Calculated properties

BaBiF (barium bismuth fluoride) [P4/nmm] by r2SCAN+rVV10 -> net moment 0.00 μB/atom
intermetallic MgZr$_6$In [Fm$\bar{3}$m] by r2SCAN meta-GGA -> shear modulus 51 GPa, Young's modulus 128 GPa
Mo$_5$Ge$_3$ (molybdenum germanide) [I4/mcm] by r2SCAN meta-GGA -> energy of formation -0.10 eV/atom
Sn$_4$S$_5$ (tin sulfide) [I4/m] by r2SCAN meta-GGA -> energy of formation -0.38 eV/atom